| Crystal | Space group | Method | Volume per atom [Å3/atom] |
|---|---|---|---|
| PtMo | P4/nmm, tetragonal | PET-OMAD-S (machine-learned potential) | 15.1 |
| FeMnO2 | P4/mmm, tetragonal | rVV10 | 11.7 |
| RuBe2 | P6_3/mmc, hexagonal | hybrid DFT (HSE06) | 9.3 |
| Ni2Nb3Ta | Fmm2, orthorhombic | MACE-MPA-0 (machine-learned potential) | 15.9 |